DFT results

Crystal, Symmetry, System, Method, Remark, Kink creation energy [meV], "Average distance between independent, thermally generated kinks as estimated at 25 °C [nm]", "Average distance between independent, thermally generated kinks as estimated at 200 °C [nm]", "Average distance between independent, thermally generated kinks as estimated at 400 °C [nm]"
cubic Co, Fm-3m, "kink in the [011]-directed step bounding the (100) terrace, calculated on vicinal (11 -2 1) with 9.0 Å wide terraces and a kink–kink distance of 7.3 Å, no reconstruction", RPBE on rescaled PBEsol geometries, the same calculation in r2SCAN+rVV10 missed its lab check, 173, 100, 8.9, 2.7